Calculated properties

Bi8CsW60Zr8 (space group #123), neutral Cs monovacancy
functional: r2SCAN+rVV10
energy to create a vacancy of the most electropositive constituent: 1.93 eV
change in net magnetic moment per vacancy: 0.00 μB

CNTi2 (space group #166), neutral Ti monovacancy
functional: r2SCAN
energy to create a vacancy of the most electropositive constituent: 5.63 eV
change in net magnetic moment per vacancy: 0.00 μB